NH₂O⁻ attack on the Si–H bond of SiH-H at an edge site of a 10-atom Si cage cluster terminated with H as on Si(100), in aqueous solution (microsolvated by 3 extra waters, 1 mol/L etchant, associative route) was studied in r²SCAN-D4/SMD//B3LYP-D4 (remark: this method missed its lab check; the change with temperature is unreliable), where its log10 k (Eyring, per bond, k in s⁻¹, 80 °C, 1 M etchant) equals 2.5. Within r2SCAN meta-GGA, Pd_C in NbC (Fm-3m) (remark: not checked against measurements) is found to have a Pd impurity formation energy, referenced to bulk Pd and diamond of 3.08 eV. Within HSE06+D3(BJ), an O vacancy near the interface of an amorphous Al₂O₃ layer on a MoS₂ monolayer (site in the amorphous Al₂O₃ film, 2.8 Å off interface 2, CN = 3 (Al)) (remark: one site in one model; one charge is only metastable; a nearby site is lower; a lower state of another sort isn't counted; includes a wider rearrangement of the stack; a lower structure may be missing; this method missed its lab check) is found to have a (+2/+1) charge transition level above the VBM of monolayer MoS₂ of 2.43 eV, a (+2/+1) charge transition level relative to the monolayer MoS₂ CBM, measured downward of -0.31 eV, a +2/+1 CTL referenced to the VBM of amorphous Al₂O₃ of 3.43 eV and a thermodynamic transition level (+2/+1), energy below the conduction band minimum of amorphous Al₂O₃ of 2.01 eV. Ru_Ga in zinc-blende GaP (F-43m) (charge -1, spin 1, about C3v symmetry, nucleus: Ga with 4 P at 2.34 to 2.37 Å, 3.85 Å from the atom with the most spin, mean of 6 alike) was studied in r²SCAN on HSE06 geometries (remark: the ground state is unsure), where its atomic spin population (Voronoi partitioning) equals 0.029 electrons. Within r2SCAN meta-GGA, Sn (I41/amd) (white-tin-type structure, in tension along [100], other stresses relaxed) is found to have a d(Sn–Sn) (most elongated Sn–Sn bond, tensile strain ε = 0%) of 3.050 Å, a d(Sn–Sn) (most elongated Sn–Sn bond, tensile strain ε = 1%) of 3.057 Å, a d(Sn–Sn) (most elongated Sn–Sn bond, tensile strain ε = 2.5%) of 3.070 Å, a d(Sn–Sn) (most elongated Sn–Sn bond, tensile strain ε = 3.8%) of 3.088 Å, a d(Sn–Sn) (most elongated Sn–Sn bond, tensile strain ε = 4.4%) of 3.101 Å and a d(Sn–Sn) (most elongated Sn–Sn bond, tensile strain ε = 4.7%) of 3.120 Å. Within DFT (PBEsol), Cr at the coincidence-lattice interface between Cu(111) and Si-terminated 3C-SiC(111) (one impurity atom per 0.72 nm², near-coincidence match of 13:9 surface cells, in-plane rotation 13.9°, misfit accommodated by straining SiC -1.4% and -1.4%) (remark: not checked against measurements; an idealized interface, with no sites tried inside the SiC) is found to have a minimum segregation energy over all sites, relative to a substitutional site in bulk Cu (negative if bound) of -0.59 eV. Within BEEF-vdW on rev-vdW-DF2 geometries, an ordered monolayer of the carboxylic acid C12H22O2 (R-COOH → RCOO* + ½ H2, R = undec-10-enyl) on bare (100)-oriented TiN surface (remark: this kind of calculation missed its lab check) is found to have a packing density with the lowest energy per molecule among 3.2, 3.74 and 4.48 of 3.74 molecules/nm². The ligand transfer F* + AlCl(CH3)2 → Cl* + AlF(CH3)2, which hands Cl to a top Zr atom (originally bonded to 5 F and 3 O; already with 2 Cl in place of as many F) on fluorinated monoclinic ZrO2(-111), with 18.0 F per nm² (1.33 nm² cell) was studied in transition-state theory on HSE06-D3(BJ)//r²SCAN+rVV10 (remark: r2SCAN+rVV10 missed its lab check on barriers; the products lie above the transition state; the starting surface has a lower form; the surface is metastable, as it has a lower form), where its log10 of the rate per vacant site in s⁻¹ for barrier crossing from the gas phase, 1 Torr and 350 °C equals 4.0, its log10(k/s⁻¹) from the adsorbed state at 150 °C equals 1.9, its log10(k/s⁻¹) from the adsorbed state at 250 °C equals 3.8 and its log10(k/s⁻¹) from the adsorbed state at 350 °C equals 5.2. The reaction O-H* + BCl3 → O-BCl2* + HCl (first ligand exchange) on hydroxylated monoclinic HfO2(-111), with 2.3 terminal OH, 2.3 bridging OH and 2.3 H2O per nm² (1.31 nm² cell) was studied in r²SCAN+rVV10 (remark: includes a rearrangement of the surface; other bonds change too), where its zero-point vibrational energy (ZPVE) correction to the adsorption energy prior to reaction equals 0.03 eV. Within TASK on r²SCAN geometries, MgZnO₂ in space group Pmc2₁ doped to 1.3×10²¹ cm⁻³ with Si on the Mg sublattice (6.25% of sites) (ordered alloy, periodic dopants in charge state q = 0, undoped lattice parameters from r2SCAN, w/o SOC) (remark: not checked against measurements) is found to have a n/ND of 2. Within r2SCAN meta-GGA, an In atom (bonded to 5 O; 3.69 Å from the defect) at interstitial H (charge -1; as H on metal; nearest metals Ga at 1.7 Å, Zn at 2.2 Å, In at 2.2 Å, Zn at 2.8 Å and In at 3.1 Å) in amorphous phase of In-Ga-Zn-O with 1:1:2 cation stoichiometry (remark: such values missed their lab check, which had only other elements; a learned potential made the glass; usually not the lowest form at this charge) is found to have a ¹¹⁵In quadrupolar coupling constant C_Q of 271 MHz and an asymmetry parameter η of the electric field gradient tensor of 0.14. Within rev-vdW-DF2 on r²SCAN+rVV10 geometries, the reaction Ge-S + HCl → Ge-Cl + H-S of one molecule with one Ge-S bond in a-GeS₂ (single typical site: bond length 2.27 Å, Ge under attack with 4 S neighbors, departing S with 2 Ge neighbors and a bond angle of 82°) (remark: not checked against measurements; a learned potential made the glass) is found to have an energy of the pre-reaction complex relative to the gas-phase molecule and the bare glass of -0.34 eV. Within HSE06 hybrid DFT, N on O's site near the interface of amorphous Al2O3 on amorphous InGaZnO4 (0.6 Å into the amorphous InGaZnO4 from interface 2, at a site bonded to 1 Al + 1 Ga + 1 In) (remark: one site in one model; its depth differs with its charge) is found to have a net spin polarization N↑ − N↓ in charge state +4 of 1 μ_B, a d_min of the N atom (bond to O, q = +4) of 1.301 Å, an IAO charge of the N atom, charge state +4 of 0.11 e and a largest Hirshfeld atomic magnetic moment, on N, in charge state +4 of 0.56 μ_B. Au_C in 3C-SiC (F-43m) (net charge +2, 1 unpaired e⁻, 1E20 defects/cc, free-carrier scattering omitted) was studied in r²SCAN + T-matrix and Boltzmann transport (remark: this method missed its lab check on dopants that give free carriers; the defect's scattering is probably a little low; leaves out scattering by the defect's spin or reorientation; rough, as its electronic state depends on the k-points; its structure depends on the supercell's size), where its average phonon-defect scattering rate at 2 THz due to force-constant changes only equals 0.47 ns⁻¹, its average phonon-defect scattering rate at 3 THz due to force-constant changes only equals 190 ns⁻¹, its average phonon-defect scattering rate at 4 THz due to force-constant changes only equals 9.9 ns⁻¹, its average phonon-defect scattering rate at 6 THz due to force-constant changes only equals 220 ns⁻¹, its average phonon-defect scattering rate at 8 THz due to force-constant changes only equals 160 ns⁻¹ and its average phonon-defect scattering rate at 12 THz due to force-constant changes only equals 120 ns⁻¹. the reaction CH4* → CH3* + H* on Mo(321) precovered with 7.2 CH3 per nm² (1.11 nm² cell) was studied in r²SCAN+rVV10//rev-vdW-DF2 (remark: the same calculation in rev-vdW-DF2 missed its lab check on clean surfaces' barriers; the search may have missed a lower arrangement of the layer), where its reaction barrier measured from the adsorbed reactant equals 0.95 eV, its reverse reaction barrier with respect to separately adsorbed products equals 1.52 eV, its ETS relative to the gas-phase reactant equals 0.73 eV and its ETS(covered) − ETS(clean), both relative to the gas phase equals 0.58 eV. Ce-doped polar orthorhombic ZrO₂ (Pca2₁) with Ce on 12.5% of cation sites ((111) film, in-plane biaxial strain -2%, a single quasi-random Zr₂₈Ce₄O₆₄ configuration, best (lowest) unconstrained path found for reversing P in 32 f.u.) was studied in DFT (PBEsol) (remark: not checked against measurements), where its polarisation switching barrier equals 6.5 meV per formula unit. Be_Ta in Ta₂N (P-31m) (chemical potentials bounded by the elemental phases or spontaneous vacancy formation, competing compounds not considered) was studied in optB86b-vdW on r²SCAN geometries (remark: not checked against measurements), where its Be impurity formation energy in the Ta-rich limit, referenced to bulk Be equals 2.25 eV and its Be impurity formation energy in the N-rich limit, referenced to bulk Be equals 0.70 eV. Within r2SCAN meta-GGA, Al on Y's site next to Hf on Y's site in cubic Y2O3 (Ia-3) (charge -1, on the Y site with 6 O at 2.25 to 2.33 Å and the Y site with 6 O at 2.28 Å, atom: Al with 2 O at 1.77 to 1.79 Å, part of the defect) is found to have a net Bader charge on Al in the ground state of 1.15 e. Within LAK with a full core hole on r²SCAN geometries, an O atom (neighbours In at 2.09 Å (which has 5 O), In at 2.15 Å (5 O), In at 2.19 Å (5 O), In at 2.31 Å (6 O)) in amorphous In2O3 (defect-free, quenched sample 7, 1 eV broadening, energy scale calibrated to ZnO's measured peak) (remark: such values missed their lab check; a learned potential made the glass) is found to have a leading-edge position of the O K-edge XAS at σ_abs = 0.25 Mb of 531.23 eV, a centroid energy of the O K-edge absorption spectrum between 528 and 548 eV of 538.63 eV, a X-ray absorption peak energy Ep (O K edge, 1st of 2 peaks) of 532.8 eV and a position of the 2nd of 2 oxygen K-edge absorption peaks of 539.7 eV. a LiF(111) slab (Fm-3m) (16.1 Å thick slab, stepped cut, 5.64 × 5.64 Å surface cell, γ = 60°, F atom 1.68 Å below the topmost atom on one of the two faces) was studied in r2SCAN meta-GGA (remark: a lower structure may be missing; may depend on the slab's thickness), where its net Bader charge equals -0.91 e and its minimum F-Li distance equals 1.898 Å. The reaction Si-O + NH3 → Si-NH2 + H-O of one molecule with one Si-O bond in a-Hf₂Si₂O₅N₂ (single Si–O bond (1.59 Å) selected for a low-lying transition state, with the Si under attack coordinated by 3 O + 1 N and the leaving O coordinated by 1 Si + 1 Hf, angle to the bond 132°) was studied in r²SCAN+rVV10 (remark: a learned potential made the glass; other bonds change too; the highest of 3 saddles; rough, as the saddle's unstable mode wasn't resolved), where its transition-state ΔZPE with respect to the free molecule and the bare glass equals 0.10 eV. Ce-site Cu in ceria (CeO2) was studied in r2SCAN meta-GGA (remark: the spin is unsure; a lower state may be missing), where its number of unpaired electrons per defect of charge -2 equals 1 and its number of unpaired electrons per defect of charge -3 equals 0.0. Within rev-vdW-DF2 + harmonic transition-state theory, inward diffusion of H on Mo/Si-terminated MoSi₂ (110) (tetragonal) (1.9 hydrogen atoms nm⁻², surface to subsurface (depth ≤ 2.15 Å), most stable site in each region, no quantum tunneling) (remark: not checked against measurements) is found to have a log₁₀(k/s⁻¹) at 200 °C of -1.9, a log₁₀(k/s⁻¹) at 300 °C of 0.6 and a log₁₀(k/s⁻¹) at 400 °C of 2.4. A Ge_Si-B_Si pair in β-Si₃N₄ (charge 0, spin 1/2, about Cs symmetry, nucleus: Ge with 4 N at 1.81 to 1.89 Å, part of the defect, 1.89 Å from the atom with the most spin) was studied in HSE06 hybrid DFT (remark: the isotropic part lacks core polarization), where its ⁷³Ge isotropic HF parameter a equals 14.8 MHz and its ⁷³Ge axial hyperfine parameter b (defined by A∥ = a + 2b) equals 0.61 MHz.